Computed values

## MgO (magnesium oxide) (Fm-3m), complex formed by Mg-site Ga and Mg-site B, charge +2, atom: B with 3 O at 1.41 Å and 3 Mg at 2.44 Å, part of the defect
HSE06 ΔSCF on r2SCAN geometries results
remark: such values missed their lab check, which had only other elements
B 1s BE shift referenced to the boron-on-magnesium defect with charge +1: 0.26 eV

## F-terminated monoclinic HfO2(001) (7.6 bridging F/nm²), B atom (in B2H6; bonded to 4 H, and to Hf of the surface) of reacted B2H6 (rearranged), θ = 0.95 nm⁻²
HSE06 ΔSCF on r2SCAN+rVV10 geometries results
remark: not checked against measurements; one of several forms of this termination; the surface is metastable, as it has a lower form; other products may be lower
B 1s XPS chemical shift referenced to the B atom bonded to B and 4 H in the free B2H6 molecule: -2.68 eV

## clean GaN(10-10) surface, B atom (in B2H6; bonded to 4 H) of reacted B2H6 (rearranged), θ = 1.01 nm⁻²
HSE06 ΔSCF on r2SCAN+rVV10 geometries results
remark: not checked against measurements; other products may be lower
B 1s XPS chemical shift referenced to the B atom bonded to B and 4 H in the free B2H6 molecule: -2.78 eV

## H-covered Ru(0001) (θ = 1 ML, fcc sites), B atom (bonded to 4 H, and to 3 Ru of the surface) of intact adsorbed BH3, θ = 0.99 nm⁻²
r2SCAN ΔSCF on r2SCAN+rVV10 geometries results
remark: not checked against measurements; a bond of the surface opens
B 1s BE shift from B with 3 bonded H neighbors in BH3 vapor (WF of the adsorbate-free surface added): -3.72 eV
boron 1s chemical shift (initial-state part, relative to boron bonded to 3 H in BH3 vapour, after adding the work function of the surface without adsorbates): 0.99 eV
final-state (FS) term of the B 1s CLS (ref. B bound to 3 H in BH3 gas, adsorbate-free surface WF added): -4.71 eV

## bare a-Al2O3, B atom (bonded to 3 Cl, and to O of the surface) of intact adsorbed BCl3, θ = 0.90 nm⁻²
PBEsol ΔSCF on r2SCAN+rVV10 geometries results
remark: not checked against measurements; one small patch, and a learned potential made the glass; at best metastable, as a reacted form is lower; a bond of the surface opens
ΔBE(B 1s) vs. gas-phase BCl3 (reference B bonded to 3 Cl): -0.83 eV

## hexagonal boron nitride, complex formed by B-site Si and N-site C, at the measured lattice, charge 0, atom: B with 2 N at 1.44 to 1.47 Å and 1 C at 1.47 Å, 1.5 Å from the defect
PBEsol ΔSCF on r2SCAN geometries results
remark: such values missed their lab check, which had only other elements
B 1s core-level shift relative to the perfect crystal: -1.12 eV

## bare Ge(100), with buckled dimers (p(2×2)), B atom (bonded to 3 Cl, and to Ge of the surface) of intact adsorbed BCl3, coverage 0.78 per nm²
PBEsol ΔSCF on r2SCAN+rVV10 geometries results
remark: not checked against measurements; partly dissociated, with a bond stretched by over 18%; at best metastable, as a reacted form is lower; less sure, as electrons probably drifted into a level that the hole pulls down
ΔBE(B 1s) vs. gas-phase BCl3 (reference B bonded to 3 Cl): -3.71 eV

## 2H-aluminum nitride, complex formed by Al-site Si and Al-site B, charge -1, atom: B with 3 N at 1.66 to 1.68 Å and 2 Al at 2.19 to 2.21 Å, part of the defect
PBEsol ΔSCF on r2SCAN geometries results
remark: such values missed their lab check, which had only other elements
B 1s BE shift referenced to the boron-on-aluminum defect with charge 0: -2.97 eV

## 4H-silicon carbide (P6_3mc), complex formed by Si-site Be and C-site B, 4H polytype, charge -1, on the C site with 4 Si at 1.89 Å and the Si site with 4 C at 1.89 to 1.90 Å, atom: B with 3 Si at 1.92 Å and 1 Be at 2.49 Å, part of the defect
PBEsol ΔSCF on r2SCAN geometries results
remark: such values missed their lab check, which had only other elements
B 1s BE shift referenced to the boron-on-silicon defect with charge -1: -1.95 eV